Task: estimate the GGA-PBEsol result for the (110) facet of L21 Ru2FeSi (d_slab = 4.2 Å).
Answer: density of states N(E) averaged over approximately EF ± 0.2 eV 1.349 states/eV per atom, spin polarisation in the vicinity of the Fermi level 26.70 % and maximum atom-resolved spin moment 2.858 μ_B

Task: estimate the DFT-LDA result for a (100) thin film of ZrAl3 (ca. 8 Å thick).
Answer: density of states N(E) averaged over approximately EF ± 0.2 eV 0.697 states/eV per atom